At the r²SCAN level, Ba2Ir7O18 (P-1) shows a bulk over shear modulus of 2.04, a longitudinal sound speed of 5.00 km/s, a transverse sound speed of 2.73 km/s, a mean sound speed of 3.04 km/s, a Debye temperature of 394 K and a minimum lattice thermal conductivity of 1.1 W/(m K).

At the r2SCAN+U level, FrGdMo2O8 (P-3m1) shows a sizes of spin moments (with spin-orbit coupling, Gd) of 6.82 μB and a net spin moment (with spin-orbit coupling) of 6.97 μB per formula unit.

At the r²SCAN level, Zr2NbB6 (P6/mmm) shows a mean Bader charge (Zr) of 1.62 e, a mean Bader charge (Nb) of 1.45 e and a mean Bader charge (B) of -0.78 e.

According to r²SCAN, LaNiRuB2 (I-4m2) has a colour CIELAB (L*) of 77, a colour CIELAB (a*) of -1, a colour CIELAB (b*) of 6 and a colour CIELAB (C*) of 6.

At the r²SCAN level, YFeRhSi2 (I-4m2) shows a volume of 15.8 Å³ per atom.

According to r²SCAN, Nb12RhSn3 (Pmmm) has an interband ε2 (3 eV) of 17 and an interband ε2 (5 eV) of 10.

According to r²SCAN, Na6AgF12 (R-3) has a mean Bader basin volume (Na) of 8.3 Å³, a mean Bader basin volume (Ag) of 12.9 Å³ and a mean Bader basin volume (F) of 16.2 Å³.

According to r²SCAN, Ba5MnN5 (C2/m) has an elastic constant (C44) of 7.8 GPa, an elastic constant (C55) of 17.8 GPa, an elastic constant (C66) of 28.9 GPa, an elastic constant (C15) of -0.2 GPa, an elastic constant (C25) of -2.2 GPa and an elastic constant (C35) of 5.4 GPa.

At the r2SCAN+rVV10 shifted to the HSE06 gap level, CsGdSe4 (P4/nbm) shows a refractive index at 589 nm (across c) of 3.11 and a refractive index at 589 nm (along c) of 2.39.

According to r2SCAN+rVV10, Y4PtAuSe2 (P2/m) has an energy of formation of -1.54 eV per atom.

At the r2SCAN+rVV10 level, La4Ir2Br (R-3m) shows an electrons per atom (filled shells, Br 4p) of 5.4 and a band centre from the Fermi level (filled shells, Br 4p) of -5.83 eV.

At the r²SCAN level, ZrRhCu (Cmcm) shows a field gradient Vzz (Zr) of 4.65 ×10²¹ V/m², a field gradient's asymmetry (Zr) of 0.22, a quadrupole coupling size (Zr) of 19.8 MHz, a highest NQR line (Zr) of 5.88 MHz, a field gradient Vzz (Rh) of -5.15 ×10²¹ V/m² and a field gradient's asymmetry (Rh) of 0.25.